First-principles data

Q: What does ωB97M-V/C-PCM//B3LYP-D4 give for F⁻-mediated splitting of TaO(OH)₂-OTaO(OH)₂ (Ta₂O₅ model cluster) at its Ta–O bond under aqueous conditions (6 further explicit waters, etchant at 1 mol/L, a path on which the metal first binds the new group) (remark: this method missed its lab check; includes the metal's uptake of water; the metal may hold too few waters; forms with a further bridge, which can be much lower, were left out)?
A: The Gibbs energy of the product complex relative to the separated reactants (25 °C) is -163.5 kJ/mol.